Simulation summary

- zircon-type ScVO4: hybrid DFT (HSE06) (remark: doubtful: it includes the strain energy of another functional's geometry) formation energy from the elements -3.0 eV per atom
- Sr3Mg2As4 (strontium magnesium arsenide) (space group C2/m): DFT (PBEsol) formation energy from the elements -1.0 eV per atom
- LaYRhGe (lanthanum yttrium rhodium germanide) (space group Amm2): optB86b-vdW formation energy from the elements -0.8 eV per atom
- AuInO2 (gold indium oxide) (space group R-3m): DFT (r2SCAN) formation energy from the elements -1.2 eV per atom